Computed values

Calculations on the dissociation of adsorbed CH₃OH into adsorbed CH₃O and H on CH₂CHCH₂-precovered Rh(111) (3.0 CH₂CHCH₂ per nm²) (supercell area of 1.01 nm²) with r²SCAN+rVV10//rev-vdW-DF2 (remark: the same calculation in rev-vdW-DF2 missed its lab check on clean surfaces' barriers; any barrier to entering the layer is left out; the slab's lower magnetic state isn't used) yield an energy of the transition state relative to the gas-phase reactant of 0.02 eV.

Calculations on the gas-phase dissociation MoCl2(NCMe)2 → MoCl(NCMe)2 + Cl (NCMe: acetonitrile) with B2GP-PLYP-D3(BJ)//ωB97X-D3(BJ) (remark: not checked against measurements) yield a bond dissociation energy at 0 K of 4.64 eV.

With r²SCAN+rVV10//rev-vdW-DF2, we obtain for the dissociation of adsorbed CH₃CHC into adsorbed CH₃CC and H on the Al/Co-terminated CoAl(110) surface (remark: the same calculation in rev-vdW-DF2 missed its lab check; the slab's lower magnetic state isn't used) an activation barrier from the adsorbed reactant of 0.76 eV.

With a collision-limit estimate on CCSD(T)//PBE0-D3(BJ), we obtain for the gas-phase reaction HfCl3(hmds) → HfCl3 + hmds (hmds: bis(trimethylsilyl)amido) (remark: not checked against measurements) a log10 of an upper bound on the high-pressure rate constant in s⁻¹ (200 °C) of -33.1, a log10 of an upper bound on the high-pressure rate constant in s⁻¹ (300 °C) of -23.7 and a log10 of an upper bound on the high-pressure rate constant in s⁻¹ (400 °C) of -17.1.